compound & theory & result \\
\hline
P6/mmm YB2(10-11) on P63/mmc Na3As(0001) & r2SCAN+rVV10 & minimum atom–atom distance between film and substrate 2.24 Å; potential step due to the interface dipole 1.56 eV \\
cubic TiN(100) on top of α-Mg$_{3}$Sb$_{2}$(0001) & r2SCAN+rVV10 & minimum atom–atom distance between film and substrate 2.15 Å; potential step due to the interface dipole -0.103 eV \\
cubic LaPd$_{3}$(100) on top of orthorhombic SrCaGe(001), lattice match 3 & r2SCAN+rVV10 & minimum atom–atom distance between film and substrate 2.46 Å; potential step due to the interface dipole 2.31 eV \\
R3m ZrCl2(0001) on Fd-3m Si(111) & r2SCAN+rVV10 & minimum atom–atom distance between film and substrate 3.43 Å \\
fcc Ag(100) on top of tetragonal Cs$_{2}$HgO$_{2}$(001) & r2SCAN+rVV10 & minimum atom–atom distance between film and substrate 3.54 Å; potential step due to the interface dipole 1.59 eV \\
cubic TbHg(100) on top of orthorhombic BiInO$_{3}$(110) & r2SCAN+rVV10 & minimum atom–atom distance between film and substrate 2.08 Å; potential step due to the interface dipole -0.601 eV \\
orthorhombic NiSi(001) on top of scheelite-type ZrGeO$_{4}$(001) & r2SCAN+rVV10 & minimum atom–atom distance between film and substrate 1.62 Å; potential step due to the interface dipole 0.773 eV \\
fluorite-type NiSi$_{2}$(110) on top of γ-Sr$_{2}$GeSe$_{4}$(100) & r2SCAN+rVV10 & minimum atom–atom distance between film and substrate 2.51 Å; potential step due to the interface dipole 1.35 eV \\
P42/mnm IrO2(100) on R-3c Ga2O3(10-11) & r2SCAN+rVV10 & minimum atom–atom distance between film and substrate 1.84 Å; potential step due to the interface dipole -0.126 eV \\
fcc Rh(100) on top of cubic MgRh$_{2}$O$_{4}$(100) & r2SCAN+rVV10 & minimum atom–atom distance between film and substrate 1.93 Å; potential step due to the interface dipole -0.361 eV \\
hexagonal TaS$_{2}$(0001) on top of zircon-type HfSiO$_{4}$(100) & r2SCAN+rVV10 & minimum atom–atom distance between film and substrate 2.85 Å; potential step due to the interface dipole -0.182 eV \\
cubic Nb$_{3}$Ge(111) on top of trigonal HfSe$_{2}$(0001) & r2SCAN+rVV10 & minimum atom–atom distance between film and substrate 2.63 Å; potential step due to the interface dipole -1.35 eV \\
hexagonal AuSn(10$\bar{1}$1) on top of hexagonal CdSe(10$\bar{1}$0) & r2SCAN+rVV10 & minimum atom–atom distance between film and substrate 2.56 Å; potential step due to the interface dipole -0.575 eV \\
trigonal AlPO$_{4}$(10$\bar{1}$0) on top of trigonal SiO$_{2}$(10$\bar{1}$0) & r2SCAN+rVV10 & minimum atom–atom distance between film and substrate 1.67 Å \\
Cmcm CrB(111) on Cc Ga2Se3(010) & r2SCAN+rVV10 & minimum atom–atom distance between film and substrate 2.09 Å; potential step due to the interface dipole 0.704 eV \\
Pm-3m ErMg(110) on Ama2 Sr2GeSe4(010), fit 2 & r2SCAN+rVV10 & minimum atom–atom distance between film and substrate 2.54 Å; potential step due to the interface dipole 1.42 eV \\